Calculated properties

At the r²SCAN+SOC level, Zr3N2S (space group P63/mmc) shows an electronic DOS in a window of about ±0.4 eV centered on the Fermi energy of 0.282 states/eV per atom.
At the TM level, a neutral vacant molybdenum site (Va_Mo) (site 3 of 4) in Mo5Cr3N8 (space group Pmm2) (periodic cell with 32 atoms) shows an electronic DOS in a window of about ±0.4 eV centered on the Fermi energy of 0.505 states/eV per atom.
At the DFT-HSE06 level, substitutional nitrogen on the carbon site (N_C) (next to 2 Hf and 4 Zr) in Hf5Zr2C7 (space group I4/mmm) (14.3% N doping) shows an electronic DOS in a window of about ±0.4 eV centered on the Fermi energy of 0.106 states/eV per atom.
According to r²SCAN+SOC, Sr4Ir2Cd3In (space group Cm) has an electronic DOS in a window of about ±0.4 eV centered on the Fermi energy of 0.575 states/eV per atom.
According to DFT-PBEsol, Hf2Zr2C (space group C2/m) has an electronic DOS in a window of about ±0.4 eV centered on the Fermi energy of 0.770 states/eV per atom, a G_VRH of 63.21 GPa, a Young's modulus (Voigt–Reuss–Hill average) of 161.7 GPa, a Poisson's ratio (Voigt–Reuss–Hill average) of 0.279, a longitudinal sound speed in the polycrystalline material of 4.573 km s⁻¹ and a transverse elastic wave velocity in the polycrystal of 2.531 km s⁻¹.
At the DFT-r2SCAN level, substitutional cadmium on the gallium site (Cd_Ga) (site 1 of 3) in FeGa (space group R-3m) (1/13 substitution) shows an electronic DOS in a window of about ±0.4 eV centered on the Fermi energy of 0.472 states/eV per atom, a spin polarisation in the vicinity of the Fermi level of -59.23 %, a net μ_spin per cell of 31.84 Bohr magnetons and a maximum site-projected spin moment of 2.780 Bohr magnetons.
According to DFT-HSE06, Pb substituting for Sn (site 1 of 2) in Mg2Sn5 (space group P4/mbm) (5% Pb) (remark: doubtful) has an electronic DOS in a window of about ±0.4 eV centered on the Fermi energy of 0.419 states/eV per atom.
At the DFT (LDA) level, substitutional scandium on the calcium site (Sc_Ca) in infinite-layer CaCuO2 (1/8 substitution) shows an electronic DOS in a window of about ±0.4 eV centered on the Fermi energy of 0.164 states/eV per atom.
According to HSEsol, Sr4Ni4Sn2SiGe5 (space group Cm) has an electronic DOS in a window of about ±0.4 eV centered on the Fermi energy of 0.365 states/eV per atom.
According to r²SCAN+D3(BJ), AgCuS6 (space group P-1) has an electronic DOS in a window of about ±0.4 eV centered on the Fermi energy of 0.285 states/eV per atom.
According to r²SCAN+rVV10, substitutional gallium on the molybdenum site (Ga_Mo) in MoVSe2Te2 (space group P3m1) (1/4 substitution) (remark: doubtful) has an electronic DOS in a window of about ±0.4 eV centered on the Fermi energy of 0.355 states/eV per atom, a spin polarisation in the vicinity of the Fermi level of 20.72 %, a net μ_spin per cell of 4.967 Bohr magnetons and a maximum site-projected spin moment of 1.218 Bohr magnetons.
At the DFT-r2SCAN level, substitutional lithium on the nickel site (Li_Ni) in CrB-type NiB (1/12 substitution) shows an electronic DOS in a window of about ±0.4 eV centered on the Fermi energy of 0.303 states/eV per atom.
At the DFT-PBEsol level, Na substituting for Pt (next to 12 Pt) in Pt7Cu (space group Fm-3m) (1 in 28) shows an electronic DOS in a window of about ±0.4 eV centered on the Fermi energy of 1.088 states/eV per atom.
At the DFT-PBEsol level, Mo6CoRh (space group Pm-3) shows an electronic DOS in a window of about ±0.4 eV centered on the Fermi energy of 1.160 states/eV per atom, a spin polarisation in the vicinity of the Fermi level of -7.82 %, a G_VRH of 111.4 GPa, a Young's modulus (Voigt–Reuss–Hill average) of 294.8 GPa, a maximum zone-centre vibrational frequency of the computational cell of 299.1 1/cm and a maximum site-projected spin moment of 0.986 Bohr magnetons.
At the vdW-DF2 level, BaSrRhO3 (space group C2/m) shows an electronic DOS in a window of about ±0.4 eV centered on the Fermi energy of 0.413 states/eV per atom.
According to DFT-HSE06, CaRh2O6 (space group P-31m) has an electronic DOS in a window of about ±0.4 eV centered on the Fermi energy of 0.260 states/eV per atom, a spin polarisation in the vicinity of the Fermi level of -100 % and a maximum site-projected spin moment of 0.851 Bohr magnetons.
At the HSEsol level, Fe substituting for Co in CoCu6Al (space group Pmmm) (1 in 4) shows an electronic DOS in a window of about ±0.4 eV centered on the Fermi energy of 0.263 states/eV per atom, a spin polarisation in the vicinity of the Fermi level of -1.10 %, a net μ_spin per cell of 1.327 Bohr magnetons and a maximum site-projected spin moment of 3.438 Bohr magnetons.
At the DFT-HSE06 level, Y6SbP2S3 (space group C2/m) shows an electronic DOS in a window of about ±0.4 eV centered on the Fermi energy of 0.260 states/eV per atom, a G_VRH of 56.21 GPa, a Young's modulus (Voigt–Reuss–Hill average) of 138.2 GPa and a Poisson's ratio (Voigt–Reuss–Hill average) of 0.230.
According to DFT-r2SCAN, a neutral vacant sulfur site (Va_S) (site 2 of 4) in In3Ga3S8 (space group Imm2) (periodic cell with 28 atoms) has an electronic DOS in a window of about ±0.4 eV centered on the Fermi energy of 0.191 states/eV per atom.
According to DFT-PBEsol, a neutral H interstitial in Zr4C3Si (space group P63/mmc) (64-atom cell) (remark: doubtful) has an electronic DOS in a window of about ±0.4 eV centered on the Fermi energy of 0.217 states/eV per atom.
At the optB88-vdW level, substitutional iridium on the platinum site (Ir_Pt) in PtNiAl3 (space group P3m1) (1/6 substitution) shows an electronic DOS in a window of about ±0.4 eV centered on the Fermi energy of 0.247 states/eV per atom.
According to r²SCAN+SOC, Ca2La2Ir (space group P2/m) has an electronic DOS in a window of about ±0.4 eV centered on the Fermi energy of 0.882 states/eV per atom.
According to optB86b-vdW, substitutional zirconium on the tungsten site (Zr_W) (next to 4 Ag, 4 Al and 4 Cu) in W2Ag2CuAl3 (space group P4mm) (1/8 substitution) has an electronic DOS in a window of about ±0.4 eV centered on the Fermi energy of 0.624 states/eV per atom.
At the DFT-r2SCAN level, La2AuGe (space group P21/m) shows an electronic DOS in a window of about ±0.4 eV centered on the Fermi energy of 0.894 states/eV per atom.
According to r²SCAN+D3(BJ), substitutional tin on the antimony site (Sn_Sb) in La2Au4Ga3Sb (space group P-4m2) (1/4 substitution) has an electronic DOS in a window of about ±0.4 eV centered on the Fermi energy of 0.456 states/eV per atom.
At the DFT-PBEsol level, Cr2GaC (space group R-3m) shows an electronic DOS in a window of about ±0.4 eV centered on the Fermi energy of 0.913 states/eV per atom, a spin polarisation in the vicinity of the Fermi level of 1.64 % and a maximum site-projected spin moment of 0.660 Bohr magnetons.
At the DFT-r2SCAN level, a neutral vacant barium site (Va_Ba) (site 2 of 2) in Ba3CaSn2O9 (space group P-3m1) (periodic cell with 30 atoms) shows an electronic DOS in a window of about ±0.4 eV centered on the Fermi energy of 0.972 states/eV per atom.
At the DFT (LDA) level, substitutional platinum on the silver site (Pt_Ag) in Ti2Pd3Ag (space group P4mm) (1/4 substitution) shows an electronic DOS in a window of about ±0.4 eV centered on the Fermi energy of 0.580 states/eV per atom.
At the DFT-r2SCAN level, substitutional indium on the zinc site (In_Zn) in HfCuZn (space group P31m) (1/9 substitution) shows an electronic DOS in a window of about ±0.4 eV centered on the Fermi energy of 0.515 states/eV per atom.
At the r²SCAN+D3(BJ)-ATM level, substitutional lanthanum on the scandium site (La_Sc) in Sc3RhGa3Si2 (space group P31m) (1/9 substitution) shows an electronic DOS in a window of about ±0.4 eV centered on the Fermi energy of 0.309 states/eV per atom.
According to MGGAC, neutral hafnium on the zirconium site (Hf_Zr) in HfZrNb2N4 (space group P-6m2) (periodic cell with 32 atoms) has an electronic DOS in a window of about ±0.4 eV centered on the Fermi energy of 0.360 states/eV per atom.
According to rev-vdW-DF2, CsPd2F5 (space group C2/c) has an electronic DOS in a window of about ±0.4 eV centered on the Fermi energy of 0.531 states/eV per atom.